harmonic transition-state theory on rev-vdW-DF2 predicts that CH3OH(ads) → CH3O(ads) + H(ads) on MeCp-covered Rh(111) (1.9 MeCp/nm²) (1.57 nm² cell) (remark: this method missed its lab check on clean surfaces' barriers; any barrier to entering the layer is left out) has a log10 of the reactive sticking probability at 300 °C, assuming no blocking by the layer of -3.2.
harmonic transition-state theory on optB88-vdW//rev-vdW-DF2 gives HCOOH* dissociation to HCO* + OH* on Ir(111) with 3.1 acac/nm² preadsorbed (1.61 nm² cell, acac: acetylacetonate) (remark: the same calculation in rev-vdW-DF2 missed its lab check on clean surfaces' barriers; the layer has a lower arrangement that the search missed; counts from the reactant's rearranged layer; the top may be too high, as its layer is in a higher form than the reactant's; the search may have missed a lower arrangement of the layer; any barrier to entering the layer is left out) a log10 of the reactive sticking probability at 300 °C, assuming no blocking by the layer of -7.5.
harmonic transition-state theory on r2SCAN+rVV10//rev-vdW-DF2 gives Ru(acac)2(CO)2* → Ru(CH3C(O)CHC(CH2)O)(acac)(CO)2* + H* on Ru(0001)/C2H5 (4.4 C2H5 per nm²) (1.59 nm² cell, acac: acetylacetonate) (remark: the same calculation in rev-vdW-DF2 missed its lab check on clean surfaces' barriers; the layer rearranges into a higher form than its reference, and a lower one may exist; the search may have missed a lower arrangement of the layer; any barrier to entering the layer is left out; may be too fast, as any rise to the separated fragments isn't counted) a log10 of the reactive sticking probability at 300 °C, assuming no blocking by the layer of 0.0.
harmonic transition-state theory on rev-vdW-DF2 gives the dissociation of adsorbed (CH3)3CNH2 into adsorbed (CH3)3CNH and H on C6H6-precovered Mo(110) (1.7 C6H6 per nm²) (1.75 nm² cell) (remark: this method missed its lab check on clean surfaces' barriers; any barrier to entering the layer is left out; may be too fast, as any rise to the separated fragments isn't counted) a log10 of the reactive sticking probability at 300 °C, assuming no blocking by the layer of -0.1.